Computed values

Au2KRbS2 (Amm2, No. 38) by GGA-PBEsol -> formation energy -0.73 eV/atom
Fe4SeS5 (C2) by r²SCAN -> formation energy -0.32 eV/atom
Ni6PtCoMn (Cm, No. 8) by BEEF-vdW (remark: doubtful: it includes the strain energy of another functional's geometry) -> formation energy -0.03 eV/atom
GeSi8C (Cm) by MS0 (remark: doubtful: it includes the strain energy of another functional's geometry) -> formation energy 0.14 eV/atom